Computed values

Cu2O(100) with 5.6 bridging OH/nm² (model of native copper oxide), reaction Ru(cymene)(chd) → C16H21Ru* + H* (by C-H scission, and then H2O leaves to the gas, taking the surface's OH with it; Ru(cymene)(chd) = (1,3-cyclohexadiene)(p-cymene)ruthenium), 1.43 nm² of surface per supercell by r2SCAN+rVV10 => H–O separation at the saddle point for the bond that forms 1.26 Å, C–Cu separation at the saddle point for the bond that forms 1.94 Å, dTS(C–H) of the bond cleaved in the reaction 1.42 Å, lower bound on the imaginary frequency along the reaction coordinate at the transition state 1107 cm^-1, zero-point energy of the transition state less that of the separated reactants -0.17 eV
amorphous MoO3 with 4.1 × 10¹⁴ OH/cm² (model of Mo native oxide), reaction C6H11O* + H2 → C6H12O + H* at a full inhibitor layer of 3-hexyne (bound by hexyne + H* → C6H11*; 2.7 per nm²), 1.46 nm² of surface per supercell by r2SCAN+rVV10 (remark: one patch of a glass that a learned potential made) => H–O separation at the saddle point for the bond that forms 1.34 Å, H–Mo separation at the saddle point for the bond that forms 1.87 Å, H-H separation in the transition state, bond broken in the reaction 0.92 Å, lower bound on the imaginary frequency along the reaction coordinate at the transition state 885 cm^-1
OH-terminated monoclinic HfO2(-111) (2.3 terminal and 2.3 bridging OH nm⁻²), reaction BuSH → SBu* + H* (by S-H scission; BuSH = butanethiol), 1.31 nm² of surface per supercell by r2SCAN+rVV10 => H–O separation at the saddle point for the bond that forms 1.28 Å, S–Hf separation at the saddle point for the bond that forms 2.75 Å, dTS(S–H) of the bond cleaved in the reaction 1.58 Å, lower bound on the imaginary frequency along the reaction coordinate at the transition state 470 cm^-1
hydroxylated monoclinic ZrO2(-111), with 4.5 bridging OH per nm², carrying the product of O-H* + MoO2(acac)2 → O-MoO2(acac)* + Hacac, reaction MoO2(acac)* + H2 → MoHO2* + Hacac, 1.33 nm² of surface per supercell by r2SCAN+rVV10 => H–O separation at the saddle point for the bond that forms 1.29 Å, Mo–H separation at the saddle point for the bond that forms 1.90 Å, H-H separation in the transition state, bond broken in the reaction 0.95 Å, Mo-O interatomic distance at the TS geometry (shorter of two bonds broken in the reaction) 2.11 Å, longer of the two scissile Mo–O bond lengths in the TS geometry 2.85 Å, lower bound on the imaginary frequency along the reaction coordinate at the transition state 815 cm^-1
disordered RuO2 layer on Ru(0001), with 3.8 OH per nm² (a model of ruthenium's native oxide), reaction C3H9OSi* + H* → C3H10OSi at a full inhibitor layer of (dimethylamino)trimethylsilane (bound by SiMe3(NMe2) + H* → SiC3H9* + C2H7N; 2.5 per nm²), 1.57 nm² of surface per supercell by r2SCAN+rVV10 (remark: its electronic state is in doubt; one patch of a glass that a learned potential made) => H–O separation at the saddle point for the bond that forms 1.30 Å, dTS(O–H) of the bond cleaved in the reaction 1.17 Å, O-Ru interatomic distance at the TS geometry (shorter of two bonds broken in the reaction) 2.05 Å, longer of the two scissile O–Ru bond lengths in the TS geometry 3.83 Å, lower bound on the imaginary frequency along the reaction coordinate at the transition state 1036 cm^-1, zero-point energy correction to the activation energy -0.16 eV
clean W(110) surface, reaction C3H7O* + H2 → iPrOH + H* at a full inhibitor layer of isopropanol (bound by iPrOH → C3H7O* + ½ H2; 4.0 per nm²), 1.48 nm² of surface per supercell by r2SCAN+rVV10 => H–O separation at the saddle point for the bond that forms 1.18 Å, H-H separation in the transition state, bond broken in the reaction 2.28 Å, smallest of the 3 scissile oxygen–tungsten bond distances at the transition state 2.24 Å, longest of the 3 scissile O–W bond lengths in the TS geometry 2.91 Å, lower bound on the imaginary frequency along the reaction coordinate at the transition state 1157 cm^-1, zero-point energy of the transition state less that of the separated reactants 0.03 eV
amorphous WO3 with 4.1 OH per nm² (a model of tungsten's native oxide), carrying the product of O-H* + Ru(acac)2(CO)2 → O-Ru(acac)(CO)2* + Hacac, reaction Ru(acac)(CO)2* + H2 → RuH(CO)2* + Hacac, 1.46 nm² of surface per supercell by r2SCAN+rVV10 (remark: one patch of a glass that a learned potential made; the precursor's own reaction is doubtful) => H–O separation at the saddle point for the bond that forms 1.24 Å, Ru–H separation at the saddle point for the bond that forms 1.67 Å, H-H separation in the transition state, bond broken in the reaction 1.19 Å, Ru-O interatomic distance at the TS geometry (shorter of two bonds broken in the reaction) 2.11 Å, longer of the two scissile Ru–O bond lengths in the TS geometry 2.11 Å, lower bound on the imaginary frequency along the reaction coordinate at the transition state 1452 cm^-1
amorphous Al2O3 with 7.2 OH per nm², reaction C11H19O2* + H2 → Hthd + H* at a full inhibitor layer of 2,2,6,6-tetramethyl-3,5-heptanedione (enol) (bound by Hthd + OH* → C11H19O2* + H2O; 1.8 per nm²), 1.11 nm² cell by r2SCAN+rVV10 (remark: crowded by its periodic images; one patch of a glass that a learned potential made; the slab has a lower form) => H–O separation at the saddle point for the bond that forms 1.24 Å, H–Al separation at the saddle point for the bond that forms 1.71 Å, H-H separation in the transition state, bond broken in the reaction 0.94 Å, O-Al interatomic distance at the TS geometry (shorter of two bonds broken in the reaction) 1.85 Å, longer of the two scissile O–Al bond lengths in the TS geometry 3.42 Å, lower bound on the imaginary frequency along the reaction coordinate at the transition state 322 cm^-1
amorphous Ta2O5 with 4.7 OH per nm², carrying the product of O-H* + MoO2(acac)2 → O-MoO2(acac)* + Hacac, reaction MoO2(acac)* + H2 → MoHO(OH)(acac)*, 1.27 nm² cell by r2SCAN+rVV10 (remark: one patch of a glass that a learned potential made; the precursor's own reaction is doubtful; the reference surface relaxed to a lower form; the slab has a lower form) => H–O separation at the saddle point for the bond that forms 1.18 Å, Mo–H separation at the saddle point for the bond that forms 1.96 Å, H-H separation in the transition state, bond broken in the reaction 1.13 Å, lower bound on the imaginary frequency along the reaction coordinate at the transition state 1437 cm^-1
GaN(0001) fully covered by OH and H2O in a 3:1 ratio, one per top Ga site, reaction O-H* + RuO4 → O-RuO3(OH)*, 1.05 nm² of surface per supercell by r2SCAN+rVV10 (remark: other bonds change too; the polar slab has an unscreened field; the slab has a lower form) => H–O separation at the saddle point for the bond that forms 1.13 Å, Ru–O separation at the saddle point for the bond that forms 2.01 Å, dTS(O–H) of the bond cleaved in the reaction 1.27 Å, lower bound on the imaginary frequency along the reaction coordinate at the transition state 235 cm^-1, zero-point energy of the transition state less that of the separated reactants -0.05 eV